Simulation summary

crystal	system	functional	remark	solution energy (taking up rock-salt BaO and giving off monoclinic ZrO2) [eV per Ba]	change on doping in the vacuum-level step (face near the dopants minus far face) [eV]
freestanding ZrO₂ membrane with (001) faces and 6 cation layers, derived from the monoclinic P21/c polymorph	2×1 cell, bare, doped with 1 Ba for Zr and 1 O vacancy per 54 Å² cell, dopants in the outermost cation layer	LDA on r²SCAN+rVV10 geometries	not checked against measurements	-1.775	-2.12